DFT results

1. silver metasilicate (P2$_{1}$2$_{1}$2$_{1}$), Al-for-Si substitution (Al$_{Si}$): r2SCAN with HSE06 band edges (remark: further charges may be stable) unpaired electrons (charge 0) 1, unpaired electrons (charge -1) 0.00